DFT (PBEsol) predicts that the band of the symmetric C-H stretch of CH3 bonded to C (one mode per cell) at the reacting site after the step Si-H* + Si(nPr)Cl3 → Si-Si(nPr)Cl2* + HCl on H-terminated Si(100)-(2×1) (one H per dimer atom) (1.2 nm² cell) (remark: not checked against measurements; the product may have lower forms) has an infrared band strength per cell for out-of-plane polarisation of 7.5 km/mol.